DFT results

crystal & symmetry & functional & linear specific heat coefficient at the r2SCAN level [mJ/(mol K²)] \\
\hline
MgAl$_{2}$ & P6$_{3}$/mmc & r2SCAN with the coupling to phonons & 3.23 \\
ScZr$_{6}$NbN$_{8}$ & Fm$\bar{3}$m & r2SCAN with the coupling to phonons & 25.54 \\